Calculated properties

Calculations on interstitial H in amorphous In2O3 (Fermi level at the conduction band minimum, against ½H2) with HSE06 (relaxed in HSE06) (remark: a learned potential made the glass; the activation energy is too high, to judge by measurements) yield a SD over samples of E_f,min + E_m,LR, q = +1 of 0.07 eV. Calculations on the etch step (*O)3SiF + CF4(g) → (*O)2SiF2 + *OCF3 (CF4 breaking the Si-O back bond) on hydroxylated (101) face of α-cristobalite (SiO2) bearing 4.9 Q³ silanols per nm² (A_cell = 1.63 nm²) with HSE06-D3(BJ)//r²SCAN+rVV10 yield a calculated band gap of the thin slab before the reaction step, including surface states of 7.75 eV, a highest occupied level of the slab relative to the vacuum level before reaction of -9.15 eV, a slab conduction band minimum (CBM) including surface states, relative to vacuum, before reaction of -1.40 eV, a calculated band gap of the thin slab at the transition state, including surface states of 3.39 eV and a calculated band gap of the thin slab with adsorbed products, including surface states of 7.68 eV. Calculations on TiI4 on the 2×1 reconstructed Si(100) surface terminated by one Cl per dimer atom (coverage 0.85 per nm², reacted: split into TiClI3 (with Cl from the surface, unbound) and I (on Si), 1 I-Ti bond opened) with rev-vdW-DF2//r²SCAN+rVV10 (remark: not checked against measurements; other products may be lower) yield a reactive adsorption energy from the gas (negative if exothermic) of -0.51 eV. With ωB97M-V/SMD//B3LYP-D4, we obtain for the first intermediate species in the mechanism by which HF2⁻ splits the Si–Ge linkage of SiF3–GeH3 (a molecular cluster model of SiGe) in water (3 further explicit waters, etchant at 1 mol/L, associative path; at this point: adduct) a Wiberg bond order between the central Si and the leaving Ge of 0.88, a net atomic charge of the silicon centre from intrinsic atomic orbitals of 1.72 e and an IAO charge on the leaving Ge of 0.11 e. Calculations on P on Si's site next to a vacancy of C in 3C-SiC (F-43m) (in its lowest form at each charge) with hybrid DFT (HSE06) (remark: not checked against measurements) yield a relaxation volume of the defect with charge 0 of -2.3 Å^3, a lowest (most negative or least positive) strain derivative of the formation energy among defect orientations, (001) biaxial tension, q = 0 of 1 meV/%, a maximum dE_f/dε over defect orientations for biaxial tensile strain in the (001) plane, charge state 0 of 129 meV/%, a rate of change of the formation energy with uniaxial-stress tensile strain along [110], q = 0, lowest value over orientations of -59 meV/% and a strain derivative of the defect formation energy for uniaxial stress along [110] (tensile strain positive), charge state 0, maximum over defect orientations of 196 meV/%. With DFT (r2SCAN), we obtain for a Ga atom (bonded to 4 O; 3.99 Å from the defect) at an O vacancy (charge +2; the missing O was bonded to 4 Zn; nearest metals Zn at 2.0 Å, Zn at 2.1 Å, Zn at 2.2 Å, Zn at 2.8 Å and Zn at 3.3 Å) in amorphous multicomponent oxide with In, Ga and Zn cations in a mole ratio of 1:1:4 (remark: not checked against measurements; a learned potential made the glass; without the cell's charged background, about 0.2 eV higher per unit of positive charge; with the core hole its sign may differ) a Ga 1s binding energy shift without final-state effects, relative to the Ga average in the defect-free film of -0.07 eV and an initial-state Ga 1s core-level binding energy shift relative to the same atom in the defect-free structure of -0.19 eV. Calculations on the gas-phase dissociative electron attachment e⁻ + CuCl(SMe2) → CuCl⁻ + Me2S with CCSD(T)//ωB97X-D3(BJ) (remark: not checked against measurements) yield a thermochemical threshold at 0 K of 0.60 eV. With rev-vdW-DF2, we obtain for CH2CCHCCH2 adsorbed on Si-terminated PtSi(011) (axes b < a < c) a net QTAIM charge on the adsorbate of -1.35 e, a work function shift on adsorption at 1 adsorbate per 1.58 nm² of -0.32 eV and an upper end of the adsorbate's harmonic vibrational spectrum of 3106 cm-1. With r²SCAN+rVV10, we obtain for In adatom on a free-standing 1T-HfSe2 monolayer containing a single top-layer Se vacancy (adsorbed from below) a QTAIM charge of In of 0.68 e, a Hirshfeld spin moment of In of 0.00 μB, a total magnetic moment of 1 μB and a shortest In-Se distance of 2.97 Å. Calculations on the gas-phase ion-pair formation e⁻ + SnCl4(NMe3) → SnCl4⁻ + NMe3⁺ + e⁻ with r²SCAN-D4//ωB97X-D3(BJ) (remark: not checked against measurements) yield a thermochemical threshold at 0 K of 5.68 eV. Calculations on the surface step CH3C(CH)C(CH2)CH3* + O* → CH3C(C)C(CH2)CH3* + OH* on the (0001) face of ruthenium with harmonic transition-state theory on optB88-vdW//rev-vdW-DF2 (remark: the same calculation in rev-vdW-DF2 missed its lab check on barriers) yield a log10 of the forward rate constant in s⁻¹ at 200 °C, per site at unit coverages of -1.4, a log10 of the forward rate constant in s⁻¹ at 300 °C, per site at unit coverages of 1.2, a log10 of the forward rate constant in s⁻¹ at 400 °C, per site at unit coverages of 3.1 and a base-10 logarithm of the per-site reverse rate constant in s⁻¹ at 300 °C and unit coverages of 4.2. With CCSD(T)//ωB97X-D3(BJ), we obtain for gas-phase negative ion formation via e⁻ + ReCl2 → ReCl + Cl⁻ (remark: not checked against measurements; a ground state's spin is unsure) a thermochemical threshold at 0 K of 0.89 eV. With ωB97M-V/SMD//B3LYP-D4 with no outer waters, we obtain for the aqueous conversion of [Co(C3H2O4)(OH)(H2O)3]⁻ (octahedral, quartet, ligand bound by 2 carboxyl O) to [Co(C3H2O4)(OH)(H2O)2]⁻ (trigonal bipyramidal, quartet, ligand bound by 2 carboxyl O) (balanced by liquid water; ligand, in any protonation state: malonate) (remark: not checked against measurements) a standard free energy change ΔG° at 25 °C of -11.1 kJ mol⁻¹. With r²SCAN+rVV10, we obtain for wurtzite AlN with Be on 25% of the cation sites and Hf on 25% of the cation sites (stress-free, one quasi-random Al24Be12Hf12N48 cell) (remark: this method missed its lab check) an ε_∞,⊥ of 5.18 and an extraordinary component of the high-frequency dielectric tensor, E ∥ c of 5.47. Calculations on an ordered monolayer of the carboxylic acid C7H5F9O2 (R-COOH → RCOO* + H*, R = 1H,1H,2H,2H-perfluorohexyl, H* on a surface anion) on bare Cu2O(111) (1.61 molecules per nm², 1 per cell) with optB88-vdW on rev-vdW-DF2 geometries (remark: this kind of calculation missed its lab check; such changes were mostly too negative; a non-stoichiometric surface may be more stable; includes a rearrangement of the surface) yield a ΔWF upon coating (vacuum-level offset, band bending not included) of -0.57 eV. With LAK on r²SCAN geometries, we obtain for a Ga atom (neighbours O at 1.82, 1.83 and 1.91 Å; nearest metal Zn at 2.96 Å; 1.91 Å from the defect) with the most spin in its sphere at an O vacancy (charge +1; the missing O was bonded to 1 In, 2 Ga and 1 Zn; nearest metals Ga at 1.9 Å, Ga at 2.1 Å, In at 2.3 Å, Zn at 2.5 Å and Ga at 2.9 Å) in amorphous InGaZnO4 of low density (4.75 g/cm³) (remark: not checked against measurements; a learned potential made the glass; the isotropic part lacks core polarization; this form is never the stable one in HSE06) a ⁶⁹Ga isotropic hyperfine coupling constant of 2432 MHz, a ⁶⁹Ga principal hyperfine coupling (smallest in magnitude) of 2363 MHz, an intermediate-magnitude principal component of the gallium-69 hyperfine interaction of 2364 MHz and a ⁶⁹Ga hyperfine tensor eigenvalue of greatest magnitude of 2568 MHz.